First-principles data

* Cl2 adsorbed on bare hexagonal La2O3(0001), adsorbed as the whole molecule, 0.83 per square nanometre: r2SCAN+rVV10 (remark: partly dissociated, with a bond stretched by over 18%) net Bader charge of the adsorbate -0.54 e, adsorption-induced vacuum level shift 0.82 eV
* bare (001) surface of monoclinic HfO2, F atom (in C4F4; bonded to C, and to Hf of the surface) of reacted hexafluorobutadiene (split into C4F4 (on Hf and O) and 2 × F (on Hf)), adsorbate coverage of 0.95 per nm²: r2SCAN+rVV10 (remark: the surface is metastable, as it has a lower form; other products may be lower) bonded F–C distance 1.55 Å, length of the F-Hf bond to the substrate 2.31 Å, perpendicular height above the outermost heavy atom of the adsorbate-free substrate 0.7 Å
* gaseous CoCp(CO)(CNMe)⁺, doublet, cation of: carbonyl(cyclopentadienyl)(methyl isocyanide)cobalt: ωB97X-D3(BJ) ZPVE 3.887 eV
* reaction of SiHF2(SiH3) with HOCl in water to give HCl and SiHF2(OSiH3), 1 mol dm⁻³ in pure water, undissociated forms, no explicit solvent: PBE0-D3(BJ)/SMD//B3LYP-D4 (remark: checked against only a few measurements) free energy of reaction ΔGr (T = 25 °C) -443.2 kJ/mol
* 1.5% biaxially compressed SiO2/Si(001), O atom (bonded to 2 Si at 1.61 to 1.67 Å with an angle of 135°; 3.3 Å from the defect's centre; 0.8 Å into the amorphous SiO2 from the interface) at a Si dangling bond (backed by three Si) (charge -1; 0.5 Å into the Si from the interface) in a stack: PBEsol ΔSCF on HSE06 geometries (remark: atoms' shifts narrowly missed their lab check; one small model of the interface) XPS binding-energy shift of O 1s from the same atom's defect-free value -0.47 eV, initial-state component of the O 1s CLS vs. the same atom in the defect-free cell -0.48 eV, final-state contribution to the O 1s core-level shift relative to the same atom without the defect 0.01 eV
* a free-standing (110) film of 6 cation layers cut from rutile (P42/mnm) TiO2, 2×1 cell, bare, doped with 2 Y for Ti and 1 O vacancy per 38 Å² cell, dopants in the second cation layer: r2SCAN+rVV10 (remark: not checked against measurements; the k-mesh can miss a band edge) ionization energy of the surface near the dopants 7.93 eV, ionization energy at the surface far from the dopants 7.69 eV, electron affinity χ on the dopant side 5.52 eV, surface electron affinity on the side of the slab furthest from the dopant atoms 5.28 eV, theoretical Eg (counting any surface states) 2.41 eV
* bare Cu(110), ordered monolayer of the carboxylic acid C11H5F17O2 (R-COOH → RCOO* + ½ H2, R = 1H,1H,2H,2H-perfluorodecyl), 2.79 molecules per nm², 1 per cell: rev-vdW-DF2 no. of gauche bonds in tails 0 per cell, ⟨N_bonds⟩ (molecule–surface) 3 per molecule, average O(molecule)–Cu(surface) bond distance 2.06 Å
* cleavage of the boron–nitrogen bond of B(NH2)(OH)-NHB(NH2)2, a cluster model of BN, by water in aqueous solution, associative pathway in pure water, 3 extra explicit H2O: B3LYP-D4/C-PCM (remark: this method missed its lab check) Gibbs free energy rise ΔG (25 °C, between the two barrier-defining points of ωB97M-V) 79.3 kJ/mol
* Zr on Pd's site in amorphous Pd80Si20, mean over sites: r2SCAN (remark: not checked against measurements; a learned potential made the glass) site-substitution energy against elemental bulk Zr and Pd -1.39 eV
* wurtzite GaN [P63mc], S on N's site, charge +1, C3v symmetry, atom: the defect's S, with 4 Ga as neighbours: r2SCAN Einstein frequency along the stiffest axis (all other atoms fixed) 382 cm-1, middle principal Einstein frequency of the atom with the rest of the lattice held fixed 377 cm-1, lowest vibrational wavenumber from the single-atom partial Hessian (all other atoms frozen) 376 cm-1
* amorphous indium gallium zinc oxide with an atomic ratio of In:Ga:Zn = 1:1:2, Zn atom (neighbours O at 1.92, 1.97, 2.00 and 2.21 Å; nearest metal Zn at 2.91 Å; 2.33 Å from the defect) at interstitial H (charge +1; as a hydroxyl; nearest metals Zn at 2.3 Å, Zn at 2.4 Å, Ga at 2.8 Å, Zn at 3.1 Å and Ga at 3.2 Å): HSE06 ΔSCF on r2SCAN geometries (remark: not checked against measurements; a learned potential made the glass; without the cell's charged background, about 0.2 eV higher per unit of positive charge) Zn 2p core-level binding energy shift relative to the Zn average in the defect-free film 0.57 eV
* As_Si at a Si dangling bond with two Si and one O back-bonds near the Si(001)/HfO2 interface, 0.5 Å into the silicon from its upper (001) interface with HfO2 (interface 1): r2SCAN (remark: one site in one model; shallow levels aren't counted) charge state of lowest formation energy with EF at the silicon valence band edge 0.00 e, stable charge state with the Fermi level at the conduction band minimum of Si -2 e